With RPBE, we obtain for diffusive transport of ruthenium along the Σ3[1-10](112) symmetric tilt GB in rhodium (fcc) (remark: the same calculation in r2SCAN missed its lab check; not relaxed in its magnetic state) a solute segregation energy from the preferred site in bulk rhodium (negative for binding) of -0.02 eV.